Simulation summary

PBEsol gives InGaZnO₄ (No. 160) (-1% biaxial strain in the (0001) plane) a volume of 12 Å³/atom.

PBEsol gives PdAu4 (C2/m) a volume of 16 Å³/atom.

PBE+D3(BJ) gives HfSnP2I2 (Pm) (-2% biaxial strain in the (100) plane) a volume of 27 Å³/atom.

r²SCAN predicts that BaPbZr2O6 (Pmm2) (+3% biaxial strain in the (001) plane) has a volume of 15 Å³/atom.